Ni2Pt2AlSi7 in Fmm2 was studied in DFT-PBEsol (remark: doubtful), where its mixing energy relative to NiPtAl<sub>4</sub> and NiPtSi<sub>4</sub> in the P4/mmm structure equals -50.72 meV/atom.
Neutral silicon on the cadmium site (site 1 of 2) in Cd<sub>4</sub>GeSiO<sub>8</sub> in P2/m (28-atom host supercell, chemical potentials taken from the elemental phases) was studied in DFT-PBEsol, where its defect formation enthalpy ΔH<sub>f</sub> equals -0.20 eV.
Within DFT-r2SCAN, Mg<sub>6</sub>Pd<sub>2</sub>Zn in P-3m1 is found to have a ΔH<sub>f</sub> of -0.35 eV atom⁻¹.
The (001) surface of pyroxene SrCoGe<sub>2</sub>O<sub>6</sub> (7.9 Å thin film) was studied in DFT-HSE06, where its computed electronic band gap equals 3.99 eV.
Within DFT-PBEsol, a (100) film of Ba3AuAg3 (about 11 Å thick (on the ordered crystal's own axes), with Zn for the outermost Ag) is found to have an E<sub>vac</sub> − E<sub>F</sub> of 2.43 eV.
Within MACE-MPA-0 (machine-learned potential), the (11-20) surface of SrAl2As2 in P63/mmc (6.0 Å film) is found to have a surface energy σ of 0.65 J/m2.
Within DFT-PBEsol, lead incorporated on the indium sublattice in InSnBr<sub>3</sub> in R3c (on 1 of 6 sublattice sites) is found to have a lattice constant a of 7.755 Å, a lattice constant c of 20.83 Å, an average distance from the impurity site to the 6 nearest atoms of 3.053 Å and a lattice volume change on a per-atom basis of 0.213 %.
NbRu2Zn in Immm was studied in HSE03, where its computed electronic band gap equals 0.00 eV.
Within r²SCAN+D3(BJ), hafnium incorporated on the vanadium sublattice (site 1 of 3) in pentavanadium octasulfide in C2/m (on 1 of 10 sublattice sites) (remark: doubtful: it includes the strain energy of another functional's geometry) is found to have an energy of substitution of -1.95 eV.
Within SOGGA, the (110) surface of ordered Sr<sub>1.5</sub>Ca<sub>0.5</sub>Zn in P4mm (8.1 Å thin film) (remark: doubtful: it includes the strain energy of another functional's geometry) is found to have a surface energy σ of 0.54 J/m2.
A neutral S vacancy in Cs2CoS2F in P-3m1 (24-atom cell) was studied in DFT-HSE06 (remark: doubtful), where its computed maximum gap around the Fermi energy equals 0.831 eV, its computed gap between the highest occupied and lowest unoccupied levels equals 0.519 eV, its net spin magnetisation per cell equals 2 μ_B and its max. atomic spin moment m<sub>s</sub> equals 0.898 μ_B.
Within DFT-HSE06, the (10-10) surface of MgCdZnSe3 in P63mc (7.2 Å film) is found to have a computed electronic band gap of 2.65 eV.